Simulation summary

mBEEF run on Hf2Zr2CoRuSi4 (Cm) finished: DOS within ~0.4 eV of EF = 0.534 states/eV per atom
HSE06 run on trigonal TiCo₂NiSi₅ (P3m1) finished: DOS within ~0.4 eV of EF = 0.291 states/eV per atom
r2SCAN+SOC run on monoclinic HfNbCoSi₂ (C2/m), substitutional germanium impurity at the silicon site (next to 3 Co, 4 Hf, 1 Nb and 1 Si), 1 in 12 finished: DOS within ~0.4 eV of EF = 0.546 states/eV per atom
PBEsol run on hexagonal LaRh₆Sn₄ (P6̄m2), substitutional iridium impurity at the rhodium site (12-fold site), 1 in 18 finished: DOS within ~0.4 eV of EF = 0.489 states/eV per atom
r2SCAN-L run on orthorhombic Sr₄MoVO₈ (Cmmm) finished: DOS within ~0.4 eV of EF = 0.253 states/eV per atom, spin polarisation near the Fermi level = 75.39 %, largest on-site spin moment = 1.299 μ_B
r2SCAN run on CaSi3 (I4/mmm), Sc substituting for Ca (17-fold site), 1 in 16 finished: DOS within ~0.4 eV of EF = 0.319 states/eV per atom
PBEsol run on monoclinic V₃Mo₈ (C2/m), substitutional chromium impurity at the vanadium site (site 2 of 2), 1 in 9 finished: DOS within ~0.4 eV of EF = 0.578 states/eV per atom
r2SCAN+SOC run on tetragonal Ti₂Ag (I4/mmm), substitutional sodium impurity at the silver site, 20% Na finished: DOS within ~0.4 eV of EF = 0.763 states/eV per atom
HSE06 run on orthorhombic Fe₅Pt₄Ni₇ (Pmmm) finished: DOS within ~0.4 eV of EF = 0.246 states/eV per atom, spin polarisation near the Fermi level = -37.54 %, largest on-site spin moment = 3.601 μ_B
HSE06 run on hexagonal Y₄InSnC₂ (P6̄m2) finished: DOS within ~0.4 eV of EF = 0.322 states/eV per atom
HISS run on hexagonal Zr₄AsN₂S (P6̄m2), neutral nitrogen self-interstitial, 32-atom cell finished: DOS within ~0.4 eV of EF = 0.328 states/eV per atom
OFR2 run on Ca3Au8Si3 (P-1), Ag substituting for Au (site 4 of 4), 1 in 16 finished: DOS within ~0.4 eV of EF = 0.360 states/eV per atom
r2SCAN run on cubic MgHfRhGa (F4̄3m) finished: DOS within ~0.4 eV of EF = 0.421 states/eV per atom
r2SCAN run on Ti6Sn2O (P-3m1), neutral Sn interstitial, 27-atom cell finished: DOS within ~0.4 eV of EF = 0.801 states/eV per atom
r2SCAN run on Ti4AuZnC2 (P-6m2), Si substituting for C, 1 in 8 finished: DOS within ~0.4 eV of EF = 0.660 states/eV per atom
vdW-DF2 run on Sr2CaInN (P4/mmm) finished: DOS within ~0.4 eV of EF = 0.878 states/eV per atom